DFT results

| Formula | Space group | Case | Functional | Result |
|---|---|---|---|---|
| Y5AuIn4 | No. 123 | Mössbauer signal from 197Au nuclei | r²SCAN | Au quadrupole splitting 0.84 mm/s; principal component of the electric field gradient at the gold site 7.95 ×10²¹ V/m²; (Vxx − Vyy)/Vzz at the Au site 0.00 |
| GaSnBiTe | No. 160 | Mössbauer signal from 119Sn nuclei | r2SCAN+rVV10 | Sn quadrupole splitting 0.32 mm/s; principal component of the electric field gradient at the tin site -3.84 ×10²¹ V/m² |
| CaIrGe | No. 62 | Mössbauer signal from 193Ir nuclei | r²SCAN | Ir quadrupole splitting -1.00 mm/s; principal component of the electric field gradient at the iridium site -5.89 ×10²¹ V/m²; (Vxx − Vyy)/Vzz at the Ir site 0.82 |
| ScPdAu | No. 107 | Mössbauer signal from 197Au nuclei | r²SCAN | Au quadrupole splitting -1.91 mm/s; principal component of the electric field gradient at the gold site -18.0 ×10²¹ V/m²; (Vxx − Vyy)/Vzz at the Au site 0.00 |
| La2IrCu3 | Fmmm | 193Ir Mössbauer spectrum | r²SCAN | Ir quadrupole splitting 3.48 mm/s; principal component of the electric field gradient at the iridium site 20.7 ×10²¹ V/m²; (Vxx − Vyy)/Vzz at the Ir site 0.76 |
| TiPt2Au | P4/mmm | 197Au Mössbauer spectrum | r²SCAN | Au quadrupole splitting 1.55 mm/s; principal component of the electric field gradient at the gold site 14.6 ×10²¹ V/m²; (Vxx − Vyy)/Vzz at the Au site 0.00 |
| Zr3IrPtAuZn3 | No. 174 | Mössbauer signal from 197Au nuclei | r²SCAN | Au quadrupole splitting 2.22 mm/s; principal component of the electric field gradient at the gold site 20.9 ×10²¹ V/m²; (Vxx − Vyy)/Vzz at the Au site 0.00 |
| Sr2Au2Sb | No. 71 | Mössbauer signal from 197Au nuclei | r2SCAN+rVV10 | Au quadrupole splitting 4.09 mm/s; principal component of the electric field gradient at the gold site 37.5 ×10²¹ V/m²; (Vxx − Vyy)/Vzz at the Au site 0.43 |